formula & symmetry & system & method & remark & result \\
\hline
RuNi3Al4 & P4/mmm & - & HSE06 & - & density of electronic states g(E) within roughly 0.4 eV on either side of the Fermi level 0.264 states/eV per atom \\
CdPb2O2I2 & - & freestanding sheet & HISS & - & calculated maximum gap around the Fermi energy 3.763 eV; calculated E_gap (HOMO-LUMO) 3.763 eV \\
GaIrCaBa (11-20) surface & R3m & 6.5 Å thick film & HSE06 & - & density of electronic states g(E) within roughly 0.2 eV on either side of the Fermi level 0.656 states/eV per atom \\
Al4RhYGe2 & R-3m & - & rev-vdW-DF2 & - & density of electronic states g(E) within roughly 0.4 eV on either side of the Fermi level 0.271 states/eV per atom \\
AlFeMnV (110) surface & F-43m & 6.0 Å thick film & vdW-DF2 & doubtful & workfunction 4.54 eV \\
CoRuTiGe & F-43m & - & HSE06 & doubtful: it includes the strain energy of another functional's geometry & formation energy -0.71 eV per atom \\
Li3Tl2Br5 & C2/m & (010) surface, 6.3 Å film & HISS & doubtful: it includes the strain energy of another functional's geometry & surface energy per unit area 0.19 J/m2 \\
SnCuAu2 & R3m & - & HSE06 & - & density of electronic states g(E) within roughly 0.4 eV on either side of the Fermi level 0.249 states/eV per atom \\
CrPS3Te & - & Co incorporated on the Cr sublattice (Co_{Cr}) in a sheet, on 1 of 6 sublattice sites & LDA & - & net magnetic moment of the simulation cell (spin only) 15 μB; maximum atom-resolved spin moment 2.906 μB \\
Zr2Ge & P-62m & (10-10) surface, 6.4 Å film & PBEsol & - & workfunction 3.85 eV \\
Zn4SSe3 (010) surface & Cm & 9.8 Å thick film & HSE06 & - & valence band maximum below the vacuum level 6.39 eV \\
Al2Ru3TaTi4 (110) surface & P4mm & 8.5 Å thick film & r2SCAN & - & workfunction 4.46 eV \\
Ni2PtSc3 & P4/mmm & - & PBEsol & - & lowest optical-branch frequency at the BZ center (negative for an imaginary mode) 79.77 1/cm \\
ZrWN2 & P-6m2 & - & r2SCAN & - & density of electronic states g(E) within roughly 0.4 eV on either side of the Fermi level 0.361 states/eV per atom \\
ZrCo4Au & F-43m & neutral Au vacancy, 24-atom cell & r2SCAN+rVV10 & - & density of electronic states g(E) within roughly 0.4 eV on either side of the Fermi level 0.937 states/eV per atom; spin polarization near EF -56.24 %; maximum atom-resolved spin moment 1.795 μB \\
Ba2TiO4 & P21/c & Gd substituting for Ti, 1 in 4 & r2SCAN & - & net magnetic moment of the simulation cell (spin only) 6 μB; maximum atom-resolved spin moment 6.733 μB \\